Calculated properties

At the LDA level, Ga4PAs2Sb (Amm2, no. 38) shows a mean atomic volume of 22.9 Å3/atom.
According to r²SCAN, SiSn (I2_12_12_1, no. 24) (remark: without LO-TO splitting) has a highest Γ-point phonon frequency of 439 cm-1.